Simulation summary

Compound	Case	Functional	Remark	Common logarithm of the net per-site reaction rate in s⁻¹ at 150 °C, competition from other reactions ignored	Common logarithm of the net per-site reaction rate in s⁻¹ at 250 °C, competition from other reactions ignored	Common logarithm of the net per-site reaction rate in s⁻¹ at 350 °C, competition from other reactions ignored
amorphous Al₂O₃ film surface with an areal OH density of 7.2/nm²	reaction Mo(CO)6 → Mo(CO)5* + CO at a full inhibitor layer of benzenethiol (bound by PhSH + OH* → C6H5S* + H2O; 2.7 per nm²), less one molecule per cell,, 1.11 nm² cell, gas at 10 Pa	transition-state theory on ωB97M-V//r²SCAN+rVV10	not checked against measurements; one patch of a glass that a learned potential made; the slab has a lower form; with estimated vibrations	-10.7	-8.8	-7.5